Task: estimate the DFT (r2SCAN) result for LaFe2Al3 [P6/mmm, #191].
Answer: ⟨q_Bader⟩(La) 1.35 e, ⟨q_Bader⟩(Fe) -1.27 e and ⟨q_Bader⟩(Al) 0.39 e

Task: estimate the DFT (r2SCAN) result for Ce3Cu4Ge4 [Immm, #71].
Answer: ⟨q_Bader⟩(Ce) 1.45 e, ⟨q_Bader⟩(Cu) -0.20 e and ⟨q_Bader⟩(Ge) -0.89 e

Q: What does DFT (r2SCAN) give for La2CeAu2Zn2Si4 [Immm, #71]?
A: The ⟨q_Bader⟩(La) is 1.58 e, the ⟨q_Bader⟩(Ce) is 1.56 e, the ⟨q_Bader⟩(Au) is -1.44 e, the ⟨q_Bader⟩(Zn) is -0.01 e and the ⟨q_Bader⟩(Si) is -0.46 e.

Q: What does DFT (r2SCAN) give for BaFe4As12 [Im-3, #204]?
A: The ⟨q_Bader⟩(Ba) is 1.24 e, the ⟨q_Bader⟩(Fe) is 0.32 e and the ⟨q_Bader⟩(As) is -0.21 e.